{"compound": "YIr2", "space_group": "Fd-3m", "system": "on the lattice of YAl2", "method": "r2SCAN", "mean distance to the nearest neighbour [Å]": 2.935, "mean distance from the Ir site to its 6 nearest neighbours [Å]": 2.775}
{"compound": "Mg2GeO4", "space_group": "Fd-3m", "method": "HSE06", "calculated smallest direct gap [eV]": 5.146, "observed": "Mg2GeO4 (spinel, Fd-3m): optical gap 5.1 eV (film, spectroscopic ellipsometry)"}